Within r²SCAN+rVV10, Sr$_{3}$Ca$_{6}$Sn$_{2}$GeS$_{12}$ [Pmm2] is found to have a modulus of elasticity in shear of 34 GPa and a Young's modulus of 86 GPa. Within DFT-r2SCAN, Cs7GaAs2 [Immm] is found to have a modulus of elasticity in shear of 1 GPa and a Young's modulus of 4 GPa. Zn3SnSb4 [I-42m] was studied in DFT-r2SCAN, where its modulus of elasticity in shear equals 9 GPa and its Young's modulus equals 25 GPa. AcTe2S [Cmcm] was studied in r²SCAN+rVV10, where its modulus of elasticity in shear equals 27 GPa and its Young's modulus equals 67 GPa. Within r²SCAN+rVV10, Na2SrCaHg2Bi2 [I-42d] is found to have a modulus of elasticity in shear of 20 GPa and a Young's modulus of 50 GPa. Within DFT-r2SCAN, Ba$_{5}$La$_{3}$Zn$_{3}$TaO$_{15}$ [P6$_{3}$mc] is found to have a modulus of elasticity in shear of 46 GPa and a Young's modulus of 119 GPa. Within DFT-PBEsol, Dy$_{3}$Mg$_{13}$ [Pm-3m] is found to have a modulus of elasticity in shear of 21 GPa and a Young's modulus of 55 GPa. Y$_{2}$W$_{3}$O$_{12}$ [P2$_{1}$/c] was studied in DFT-r2SCAN, where its modulus of elasticity in shear equals 33 GPa and its Young's modulus equals 85 GPa. Within DFT-r2SCAN, Ti4N5 [I4/m] is found to have a modulus of elasticity in shear of 167 GPa and a Young's modulus of 407 GPa. Within DFT-r2SCAN, ScNi [Pm-3m] is found to have a modulus of elasticity in shear of 50 GPa and a Young's modulus of 130 GPa. Within r²SCAN+U, Ba3Mo2O8 [C2/c] is found to have a modulus of elasticity in shear of 27 GPa and a Young's modulus of 69 GPa. Within DFT-PBEsol, MgZr$_{2}$H$_{6}$ [R-3m] is found to have a modulus of elasticity in shear of 61 GPa and a Young's modulus of 153 GPa. Be3SiSb2Te2 [P-4m2] was studied in r²SCAN+rVV10, where its modulus of elasticity in shear equals 44 GPa and its Young's modulus equals 106 GPa. Be$_{18}$Si$_{5}$C$_{14}$ [P-4m2] was studied in DFT-r2SCAN, where its modulus of elasticity in shear equals 228 GPa and its Young's modulus equals 505 GPa. BeZn3Al4Sb4Te4 [Pm] was studied in r²SCAN+rVV10, where its modulus of elasticity in shear equals 29 GPa and its Young's modulus equals 75 GPa. Within r²SCAN+U, Cs$_{4}$FeRuO$_{6}$ [P-1] is found to have a modulus of elasticity in shear of 15 GPa and a Young's modulus of 39 GPa. Li5Ir4F [P2/m] was studied in r²SCAN+rVV10, where its modulus of elasticity in shear equals 49 GPa and its Young's modulus equals 131 GPa. Within r²SCAN+rVV10, CaZn$_{3}$Sb$_{8}$O$_{16}$ [P2] is found to have a modulus of elasticity in shear of 23 GPa and a Young's modulus of 58 GPa. Within r²SCAN+rVV10, Cs$_{3}$Sb$_{2}$Br$_{9}$ [P-3m1] is found to have a modulus of elasticity in shear of 9 GPa and a Young's modulus of 22 GPa. K$_{2}$Te$_{3}$ [Pnma] was studied in r²SCAN+rVV10, where its modulus of elasticity in shear equals 10 GPa and its Young's modulus equals 25 GPa. Within DFT-PBEsol, Hf$_{2}$BeB [Amm2] is found to have a modulus of elasticity in shear of 113 GPa and a Young's modulus of 271 GPa. Within r²SCAN+U, TiGeVO$_{6}$ [Pna2$_{1}$] is found to have a modulus of elasticity in shear of 115 GPa and a Young's modulus of 298 GPa. RaNiO3 [P63/mmc] was studied in DFT-r2SCAN, where its modulus of elasticity in shear equals 73 GPa and its Young's modulus equals 183 GPa. Within r²SCAN+rVV10, Ga$_{2}$BAsS$_{2}$ [P3m1] is found to have a modulus of elasticity in shear of 34 GPa and a Young's modulus of 83 GPa.